Computed values

According to r2SCAN, V<sub>4</sub>CdO<sub>10</sub> in Amm2, No. 38 has a cell length a of 11.31 angstrom, a unit-cell edge length b of 3.605 angstrom, a c-axis length of 10.83 angstrom, a mass density of 3.582 g/cm3, a mean nearest-neighbour distance of 1.758 angstrom and a minimum first-shell coordination distance d<sub>min</sub> of Cd of 2.201 angstrom. According to SCAN+rVV10, TlPbSbBr<sub>6</sub> in P312, No. 149 has an electron effective mass of 0.55 m_0.